Fe2Ni [I4/mmm], Cr substituting for Fe, under -2% of biaxial strain in the (001) plane, 10% Cr by PBE (remark: doubtful) → a 2.439 angstrom, c lattice constant 11.30 angstrom, mean dopant-site bond length (CN = 12) 2.517 angstrom, relative change in mean atomic volume 0.019 %
Na2Sr2CS [P-6], arsenic substitutional on sulfur (AsS) (site 2 of 3), site fraction 1/6 by PBEsol → a 7.293 angstrom, c lattice constant 8.517 angstrom, mean dopant-site bond length (CN = 9) 3.055 angstrom, relative change in mean atomic volume 1.368 %
wurtzite AlAs [P63mc], zinc substitutional on aluminum (ZnAl), dopant: Zn, 25% by LDA → a 3.937 angstrom, c lattice constant 6.615 angstrom, mean dopant-site bond length (CN = 4) 2.435 angstrom, relative change in mean atomic volume -1.259 %
Ga3NP2 [P3m1] by PBEsol → a 3.639 angstrom, c lattice constant 8.941 angstrom
Ti2NbAl9 intermetallic [C2/m] by r2SCAN → a 13.79 angstrom, lattice constant b 5.407 angstrom, c lattice constant 5.069 angstrom
TaNbCo6 intermetallic [P4/mmm], hafnium substitutional on tantalum (HfTa), site fraction 1/4 by PBEsol → a 5.079 angstrom, c lattice constant 3.591 angstrom, mean dopant-site bond length (CN = 12) 2.570 angstrom, relative change in mean atomic volume 0.526 %
FeNi6In [P4/mmm], Co substituting for Ni (next to 4 In and 8 Ni), 4.17% Co by PBEsol → a 3.598 angstrom, c lattice constant 7.120 angstrom, mean dopant-site bond length (CN = 12) 2.598 angstrom, relative change in mean atomic volume -0.011 %
Ni3Sn intermetallic [P63/mmc], aluminum substitutional on tin (AlSn), site fraction 1/6 by PBEsol → a 5.196 angstrom, c lattice constant 4.168 angstrom, mean dopant-site bond length (CN = 12) 2.555 angstrom, relative change in mean atomic volume -1.933 %
Pt3SSe5 [P3m1] by PBE+D3(BJ) → a 3.740 angstrom, c lattice constant 14.35 angstrom
W2MoN3 [P-6m2], C substituting for N (next to 6 W), under +2% of biaxial strain in the (0001) plane, 1 in 12 by PBEsol → a 2.901 angstrom, c lattice constant 8.463 angstrom, mean dopant-site bond length (CN = 6) 2.185 angstrom, relative change in mean atomic volume -0.097 %
Ge3Si7 [Cm], arsenic substitutional on silicon (AsSi) (site 5 of 7), site fraction 1/21 by PBEsol → a 6.773 angstrom, lattice constant b 3.908 angstrom, c lattice constant 16.00 angstrom, mean dopant-site bond length (CN = 4) 2.460 angstrom, relative change in mean atomic volume 0.314 %
YInAlGaO6 [R3], Zn substituting for In, 1 in 4 by PBEsol → a 5.256 angstrom, c lattice constant 13.26 angstrom, mean dopant-site bond length (CN = 6) 2.153 angstrom, relative change in mean atomic volume -0.915 %